Within HSE06, the nitrogen–silicon complex ($\mathrm{N_{i}}$–$\mathrm{Si_{Hf}}$) in monoclinic hafnium oxide (in its lowest form at each charge) (remark: not checked against measurements) is found to have a relaxation volume (charge +1, Fermi level at the valence band top) of 5.0 Å³, a relaxation volume (charge +1, Fermi level at the conduction band bottom) of 5.0 Å³, a slope of the formation energy with tensile biaxial strain in the (001) plane (charge +1, Fermi level at the valence band top) of 38 meV/% and a slope of the formation energy with tensile strain under uniaxial stress along [100] (charge +1, Fermi level at the valence band top) of -55 meV/%.
Within HSE06, fluorine incorporated on the carbon sublattice ($\mathrm{F_{C}}$) in beta-silicon carbide (in its lowest form at each charge) (remark: not checked against measurements) is found to have a relaxation volume (charge +3, Fermi level at the valence band top) of 4.5 Å³, a relaxation volume (charge +3, Fermi level at the conduction band bottom) of 3.3 Å³, a slope of the formation energy with tensile biaxial strain in the (001) plane (charge +3, Fermi level at the valence band top) of -87 meV/%, a slope of the formation energy with tensile strain under uniaxial stress along [110] (charge +3, Fermi level at the valence band top, minimum over orientations) of -55 meV/% and a slope of the formation energy with tensile strain under uniaxial stress along [110] (charge +3, Fermi level at the valence band top, maximum over orientations) of -37 meV/%.